Simulation summary

compound, symmetry, system, functional, remark, result
polar orthorhombic (Pca21) Hf0.5Zr0.5O2 with Sc on 12.5% of the cation sites and Mo on 6.25% of the cation sites, -, "stress-free, one quasi-random Hf13Zr13Sc4Mo2O64 cell", PBEsol, -, "orientationally averaged static dielectric constant, clamped cell 26.0; static k value along the long a-axis at fixed strain 21.7; clamped static relative permittivity along b 28.6; static dielectric tensor component ε33 at fixed strain, with 3 along the polar axis c 27.7"
baddeleyite-type HfO₂, -, "Nb_Hf-Fᵢ pair, charge -2, spin 1, about C1 symmetry, nucleus: Hf with 7 O at 2.00 to 2.32 Å, 3.8 Å from the atom with the most spin", DD-PBE0 on HSE06 geometries, hardly checked against measurements for such a metal; the isotropic part lacks core polarization, ¹⁷⁷Hf isotropic hyperfine parameter a_iso 5.11 MHz; ¹⁷⁷Hf anisotropic hyperfine parameter b (A∥ = a + 2b) 0.33 MHz
Zn substituting for Ru in amorphous Ru₇₂B₂₈, -, mean value over the sites sampled, RPBE on r2SCAN geometries, not checked against measurements; a learned potential made the glass; some hops differ from the host atom's; sites were chosen for an easy hop of the host's atom, impurity–vacancy binding energy with a neighboring V_Ru (positive values mean attraction) 0.24 eV
tetragonal intermetallic TiAl₃, I4/mmm, "D0₂₂, shear (010)/[100], all other stress components relaxed", r2SCAN, -, modulus of rigidity at low strain 140 GPa
CO on wurtzite ZnO(0001) fluorinated with 5.6 nm⁻² bridging F, -, associative (non-dissociative) adsorption at 0.92 nm⁻², r2SCAN+rVV10, the slab has an unscreened polarization field, "Bader charge on the adsorbate (net, positive for electron loss) 0.06 e; shift in the local vacuum level above the surface upon adsorption -0.20 eV"
perovskite CaTiO3 with 2 K for Ca and 2 Nb for Ti in 8 formula units, -, "one quasi-random cell, stress-free, space group Cc, pseudocubic axes a ≤ b ≤ c", LDA, not checked against measurements, unit-cell edge length a 3.816 Å; lattice parameter b 3.816 Å; unit-cell edge length c 3.839 Å; V per formula unit 55.90 Å^3
amorphous oxide with a metal composition of In:Ga:Zn = 3:2:1, -, "Zn atom (neighbours O at 1.85, 1.92 and 1.94 Å; nearest metal Ga at 2.90 Å; 2.46 Å from the defect) at an O vacancy (charge +2; the missing O was bonded to 3 In and 1 Zn; nearest metals In at 2.3 Å, In at 2.3 Å, Zn at 2.5 Å, In at 2.5 Å and Ga at 3.4 Å)", LAK on r2SCAN geometries, such values missed their lab check; a learned potential made the glass; includes a lasting rearrangement of the glass, QCC C_Q for Zn-67 48.8 MHz; quadrupole asymmetry parameter η 0.35
"Ca,W-codoped polar orthorhombic ZrO₂ (Pca2₁) with 6.25% Ca and 6.25% W on the cation sites", -, "0 GPa, one Zr₂₈Ca₂W₂O₆₄ quasirandom supercell, spatially uniform +P to −P switching, tetragonal pathway", r2SCAN+rVV10, not checked against measurements, "polarization switching barrier 22.1 meV per formula unit; relative energy of the reversed state (initial state = 0, dopants not redistributed) -8.4 meV per formula unit; switched charge density along c divided by two (Ps) 52.5 μC cm⁻²"
amorphous GaZnO_x (Ga/Zn = 5/1), -, "O atom (bonded to 2 Ga and 2 Zn at 1.88 to 2.13 Å), sample 4, generated by quenching, no defect introduced", r2SCAN, "such values missed their lab check; a learned potential made the glass; the sign means little, as η is near 1", electric quadrupole coupling constant C_Q of the O-17 nucleus 2.01 MHz; quadrupole asymmetry parameter η 0.99
aluminum nitride (AlN), -, "S_N-Ti_Al pair, charge +1, spin 1/2, about Cs symmetry, nucleus: S with 3 Al at 2.21 Å and 1 Ti at 2.36 Å, part of the defect, 2.36 Å from the atom with the most spin", HSE06, -, ³³S nuclear quadrupole coupling constant 0.90 MHz; η 0.69; ∫(ρ↑ − ρ↓) dV over the atom's Voronoi cell 0.022 electrons; integrated s spin density inside the atomic PAW sphere -0.002 electrons; p contribution to the site's PAW-sphere spin magnetisation -0.007 electrons; Nd↑ − Nd↓ in the atom's PAW sphere 0.009 electrons
the gas-phase protolysis Pt(CH3)3Cp + HI → Pt(CH3)2CpI + CH4, -, -, ωB97X-D3(BJ), -, length of the newly formed Pt–I bond in the first product 2.58 Å; Mayer bond order of the new Pt-I bond in the first product 0.82; Hirshfeld charge of Pt in the first product 0.45 e; r(H–C) for the bond formed in the second product 1.10 Å; Mayer bond order (MBO) of the newly formed H–C bond in the second product 1.00
P replacing Al at the coincidence-site interface joining the (111) face of Al₃Sc to the Si-terminated (111) face of 3C-SiC, -, "solute coverage 1 atom per 1.16 nm², 4:13 coincidence cell, 13.9° rotation, SiC strained 4.1% and 4.1%", r2SCAN, "this method missed its lab check; an idealized interface, with no sites tried inside the SiC; the conductor would break within itself first", "Δ(2γ_int) per solute atom in the Rice-Wang model, solute on the Al₃Sc fracture surface (negative = embrittling) -0.13 eV; change in ideal work of separation per unit area on solute segregation, solute remaining on the Al₃Sc surface -0.02 J m⁻²"
dissociation of adsorbed cyclo[C(CHC)CH(O)CHCHCH] into cyclo[C(CHC)CH(O)CHCCH]* and H* on Rh(100), -, -, harmonic transition-state theory on rev-vdW-DF2, this method missed its lab check on barriers, "lg(k_fwd/s⁻¹) at 200 °C 4.9; lg(k_fwd/s⁻¹) at 300 °C 6.4; lg(k_fwd/s⁻¹) at 400 °C 7.5; lg(k_rev/s⁻¹) at 300 °C, site-normalised, unit coverages 9.1"
fluorinated α-phase Al₂O₃(0001) with 10.2 F per square nanometre, -, "ligand transfer F* + Al(CH3)3 → CH3* + AlF(CH3)2, which hands CH3 to a top Al atom (originally bonded to 2 O and 2 F; already with 1 CH3 in place of as many F), periodic surface cell, 1.37 nm² in area", RPBE//r2SCAN+rVV10, not checked against measurements; the starting surface has a lower form, energy of the most stable bound configuration located relative to reactants at infinite separation -1.28 eV
low quartz (SiO₂), -, "Ge_Si-Hᵢ pair, most stable geometry for each charge state", r2SCAN, not checked against measurements, "lowest principal elastic dipole moment at charge -1 and EF = Ev (positive sign: defect expands the lattice) 4.8 eV; intermediate principal value of the force dipole tensor (elastic dipole, positive for dilation of the crystal) in the -1 charge state, EF at the valence band top 7.4 eV; largest principal value of the elastic dipole tensor in charge state -1 with the Fermi level at the VBM (positive for lattice expansion) 13.0 eV"
a shorted capacitor of polar (Pca21) Hf0.5Zr0.5O2 (001) on Ti-ended TiN(111) and under RuAl(110), -, "8 cation planes thick, ordered alloy, rock-salt TiN and CsCl-type RuAl strained to fit the film, abrupt single-domain model, polarization counted from cubic fluorite, polarized toward the top interface", r2SCAN+rVV10, the same calculation in HSE06 missed its lab check, Φn (P pointing away from the interface) 1.02 eV; φBn at the interface where P points from the film into the electrode 1.84 eV; φBp at the interface where P points from the electrode into the film 3.61 eV; hole SBH at the interface on the head side of the polarization vector 2.80 eV
bare NiAl(110), -, "ordered monolayer of the phosphonic acid C6H7O3P (R-PO(OH)2 → RPO3H* + ½ H2, R = phenyl), 3.46 molecules per nm², 2 per cell", rev-vdW-DF2, this kind of calculation missed its lab check; such changes were mostly too negative, change in work function after coating (Δφ) -1.89 eV
the aqueous cleavage of the Si-N bond of Si(NH2)3-NH2 (a cluster model of silicon nitride) by HF, -, "no further explicit waters, etchant at 1 mol/L, associative path", ωB97M-V/SMD//B3LYP-D4, this method missed its lab check; ωB97M-V's Si-N barriers are far below those from measured etch rates, maximum Gibbs energy rise from the reactants or any minimum to a later transition state at 25 °C 32.2 kJ/mol; log10 of the per-bond transition state theory rate in s⁻¹ at 25 °C in 1 M etchant 7.2
bare W(110), -, "Zn atom (bonded to 2 C, and to 4 W of the surface) of intact adsorbed ZnEt2, coverage 0.88 per nm²", RPBE ΔSCF on r2SCAN+rVV10 geometries, "its lab check passed, but had no case like this; its calibration, in a metal, may not carry over; at best metastable, as a reacted form is lower", "binding energy of the Zn 2p3/2 photoemission line (zero at the Fermi level, calibrated using one measured line) 1021.17 eV"
"O/H-Ge(111) (one H atop every surface Ge, 14.4 O per nm²)", -, "removal of one surface atom as GeO(g), periodic surface cell, 1.25 nm² in area", HSE06//r2SCAN+rVV10, "not checked against measurements; a rebuilt layer, which a real surface needn't reach; an upper bound", "removal energy at the easiest site found, with any ligands taken from the surface 2.76 eV"
tetragonal magnesium zinc selenide (MgZnSe₂), P4̄m2, "Bᵢ defect, alloy with ordered site occupancies", G0W0@r2SCAN + r2SCAN+rVV10 relaxation energies, a lower state may be missing; the host's gap may be too narrow; not converged with the cell's size; not checked against measurements, (1+/0) thermodynamic transition level above the valence band edge 2.56 eV; (0/1-) thermodynamic transition level above the valence band edge 2.76 eV
"hydroxylated rutile SnO2(110), with 4.7 terminal OH and 4.7 bridging OH per nm²", -, "ordered monolayer of the aminosilane C22H49NSi (O-H* + R-SiMe2(NMe2) → O-SiMe2R* + HNMe2, R = octadecyl)", r2SCAN+rVV10 on rev-vdW-DF2 geometries, this kind of calculation missed its lab check; sensitive to the slab's thickness, grafting density that minimizes the energy per molecule (candidates 2.33 and 3.11) 2.33 molecules/nm²
W-O bond breaking by H₃PO₄(aq) in WO₃ modeled as a WO₂(OH)-OWO₂OH cluster, -, "extra explicit waters: 3, etchant: 1 M, path: new group binds to the metal first", ωB97M-V/SMD//B3LYP-D4, "this method missed its lab check; the change with temperature is unreliable; the metal has fewer neighbors than in many solids, so may react far more easily than its film; the metal may hold too few waters; ωB97M-V's barriers on metals are below measured ones; forms with a further bridge, which can be much lower, were left out", maximum Gibbs energy rise from the reactants or any minimum to a later transition state at 80 °C 51.3 kJ/mol; log10 of the per-bond transition state theory rate in s⁻¹ at 80 °C in 1 M etchant 5.3; maximum Gibbs energy rise from the reactants or any minimum to a later transition state at 160 °C 53.3 kJ/mol; log10 of the per-bond transition state theory rate in s⁻¹ at 160 °C in 1 M etchant 6.5
amorphous InGaO_x (In/Ga = 1/1), -, "O atom (bonded to 2 In and 1 Ga; 3.28 Å from the defect) at an O vacancy with one H 2.4 Å away (charge -1; as H on metal; the missing O was bonded to 1 In and 2 Ga; the metals nearest to the vacant site are Ga at 1.3 Å, In at 1.9 Å, Ga at 2.2 Å, Ga at 3.6 Å and In at 3.6 Å)", r2SCAN, "not checked against measurements; a learned potential made the glass; metals trap two of the electrons, and in HSE06 such forms are almost never as stable as charge +1; without the cell's charged background, about 0.2 eV higher per unit of positive charge; with the core hole its sign may differ", "initial-state O 1s core-level binding energy shift relative to the O average in the defect-free film -0.18 eV; ΔEB(O 1s, initial state) with respect to the same site in the defect-free cell -0.17 eV"
amorphous InZnO_x (In/Zn = 5/1), -, "In atom (with a share of the trapped electrons; neighbours O at 2.13, 2.22, 2.25 and 2.27 Å; nearest metal In at 3.02 Å; 1.81 Å from the defect) at an O vacancy (charge 0; the missing O was bonded to 3 In; nearest metals In at 1.8 Å, In at 1.9 Å, In at 2.2 Å, Zn at 3.4 Å and Zn at 3.5 Å)", r2SCAN ΔSCF, not checked against measurements; a learned potential made the glass; it may ionize in a larger cell; includes a lasting rearrangement of the glass, "In 3d chemical shift in binding energy, referenced to the average of all In sites in the defect-free film -0.39 eV"
hexagonal vanadium aluminum carbide (V₂AlC), P6₃/mmc, Os_C defect, r2SCAN, -, Os magnetic moment 0 μ_B; V_rel 21.4 Å^3; closest Os-V contact 2.21 Å; closest Os-Al contact 2.71 Å
bare ZnS(110) of the F4̄3m zinc-blende polymorph, -, "etch step *SH + *SH → *S + H2S(g) (H2S forming from SH and a neighbouring SH; once the site has reacted with 2 HCl), periodic surface cell, 1.22 nm² in area", r2SCAN+rVV10, the path doesn't form the gaseous product; the saddle covers only a later part of the step, S-H separation at the saddle point (bond formed in the reaction) 1.57 Å; S-H separation at the saddle point (bond broken in the reaction) 1.82 Å; length of the shortest of 3 scissile S-Zn bonds in the transition-state geometry 2.40 Å; length of the longest of 3 scissile S-Zn bonds in the transition-state geometry 3.74 Å; lower bound on the imaginary frequency of the transition state 602 1/cm
(0001) face of beta-Si₃N₄ bearing 6.0 NH₂ and 6.0 NH species per square nanometre, -, "C atom (in C5H4F3O2, which has no bond to the surface; bonded to 3 F and C) of reacted trifluoroacetylacetone (enol) (split into C5H4F3O2 (with no bond to the surface) and H (on N)), adsorbate coverage of 0.67 per nm²", r2SCAN+rVV10, other products may be lower, shortest C–F bond length 1.34 Å; longest C–F bond length 1.36 Å; C–C bond length 1.55 Å; height relative to the topmost heavy atom of the surface before adsorption 3.1 Å
La + Pb system (two neutral atoms in free space), -, lowest of the calculated electronic states, scalar-relativistic r2SCAN, -, HOMO energy at 0.4 Å -2.68 eV; HOMO energy at 0.45 Å -2.62 eV; HOMO energy at 0.5 Å -2.36 eV; HOMO energy at 0.6 Å -2.72 eV; HOMO energy at 0.7 Å -3.28 eV; HOMO energy at 0.8 Å -3.39 eV
Ti at the Σ7 (321)[-111] symmetric tilt grain boundary in fcc Ir, -, "substituting for Ir, 3.62 solute atoms per nm²", PBEsol + Landauer transport, the same calculation in r2SCAN missed its lab check on pure metals' clean boundaries; the solute hardly binds there; the solute's site lies off the boundary plane; may not be converged, change in specific resistance relative to the clean grain boundary 0.116 fΩ m²; resistance-area product 0.840 fΩ m²; R̄ 62.9 %; Landauer conductance divided by cross-sectional area 0.7486 ×10¹⁵ S/m²
Ga3AlP4, P-43m, "Cd on Al's site, an ordered alloy, with the pure elements as reservoirs", rev-vdW-DF2 with HSE06 band edges, not checked against measurements, formation energy for EF in the middle of the band gap 1.59 eV; thermodynamically stable charge state at EF = E_VBM + Eg/2 -1 e
amorphous oxide with a metal composition of In:Ga:Zn = 2:3:1, -, "O atom (bonded to 3 In at 2.09 to 2.26 Å), sample 5, generated by quenching, no defect introduced", HSE06 on r2SCAN geometries, such values missed their lab check; a learned potential made the glass, electric quadrupole coupling constant C_Q of the O-17 nucleus -3.06 MHz